Calculated properties

| crystal | symmetry | system | functional | density of states N(E) averaged over approximately E_F ± 0.4 eV [states/eV per atom] |
|---|---|---|---|---|
| Sr3HfNb2O9 | Cmmm | at 2 GPa | WC | 0.176 |